compound  space group  theory  result
Ti₂Nb  #59  r²SCAN  mean Bader basin volume (Ti) 14.1 Å³; mean Bader basin volume (Nb) 24.5 Å³
LiCuScF₆  #102  r2SCAN+U  mean Bader basin volume (Li) 3.0 Å³; mean Bader basin volume (Cu) 8.8 Å³; mean Bader basin volume (Sc) 8.2 Å³; mean Bader basin volume (F) 13.8 Å³
C₈H₆N₂O₄  #20  r2SCAN+rVV10  mean Bader basin volume (C) 9.0 Å³; mean Bader basin volume (H) 4.7 Å³; mean Bader basin volume (O) 16.1 Å³; mean Bader basin volume (N) 9.7 Å³
BaLaO₂Cl  #99  r2SCAN+rVV10  mean Bader basin volume (Ba) 26.1 Å³; mean Bader basin volume (La) 23.0 Å³; mean Bader basin volume (O) 17.4 Å³; mean Bader basin volume (Cl) 36.8 Å³
Ti₄ZnSnN₂  #187  r²SCAN  mean Bader basin volume (Ti) 10.1 Å³; mean Bader basin volume (Zn) 21.1 Å³; mean Bader basin volume (Sn) 24.3 Å³; mean Bader basin volume (N) 11.7 Å³
Na2Y2PaS6  C2/m  r2SCAN+rVV10  mean Bader basin volume (Na) 9.4 Å³; mean Bader basin volume (Y) 14.4 Å³; mean Bader basin volume (Pa) 19.9 Å³; mean Bader basin volume (S) 33.7 Å³
Y₃PdAg₂  #123  r²SCAN  mean Bader basin volume (Y) 16.6 Å³; mean Bader basin volume (Pd) 28.9 Å³; mean Bader basin volume (Ag) 29.7 Å³
Ca₂BiMnO₆  #11  r2SCAN+U  mean Bader basin volume (Ca) 11.6 Å³; mean Bader basin volume (Bi) 12.2 Å³; mean Bader basin volume (Mn) 8.3 Å³; mean Bader basin volume (O) 13.5 Å³
Ti3PdPt2In2Al  Amm2  r²SCAN  mean Bader basin volume (Ti) 11.0 Å³; mean Bader basin volume (Pd) 22.4 Å³; mean Bader basin volume (Pt) 25.4 Å³; mean Bader basin volume (In) 18.8 Å³; mean Bader basin volume (Al) 8.1 Å³
Rb2Sc2UTe6  C2/m  r2SCAN+rVV10  mean Bader basin volume (Rb) 30.4 Å³; mean Bader basin volume (Sc) 12.0 Å³; mean Bader basin volume (U) 22.6 Å³; mean Bader basin volume (Te) 47.9 Å³
Ta₂VCo₉  #123  r²SCAN  mean Bader basin volume (Ta) 12.3 Å³; mean Bader basin volume (V) 9.0 Å³; mean Bader basin volume (Co) 11.6 Å³
LaCe₂UO₈  #47  r2SCAN+U  mean Bader basin volume (La) 17.2 Å³; mean Bader basin volume (Ce) 15.2 Å³; mean Bader basin volume (U) 14.8 Å³; mean Bader basin volume (O) 12.8 Å³
Ba₃Pt₂Sb₄  #12  r2SCAN+rVV10  mean Bader basin volume (Ba) 27.9 Å³; mean Bader basin volume (Pt) 30.8 Å³; mean Bader basin volume (Sb) 33.6 Å³
KTl₂VCl₆  #148  r2SCAN+U+rVV10  mean Bader basin volume (K) 20.2 Å³; mean Bader basin volume (Tl) 33.3 Å³; mean Bader basin volume (V) 9.3 Å³; mean Bader basin volume (Cl) 30.6 Å³
Cs6H2ClF3  C2/m  r2SCAN+rVV10  mean Bader basin volume (Cs) 38.4 Å³; mean Bader basin volume (H) 21.1 Å³; mean Bader basin volume (Cl) 35.5 Å³; mean Bader basin volume (F) 18.4 Å³
C12H16AuS8  P1  r2SCAN+rVV10  mean Bader basin volume (Au) 23.7 Å³; mean Bader basin volume (C) 9.2 Å³; mean Bader basin volume (H) 6.4 Å³; mean Bader basin volume (S) 24.7 Å³